Computed values

When a 2D form of SnSb2Te4 is calculated with r2SCAN, the electron affinity is 4.18 eV.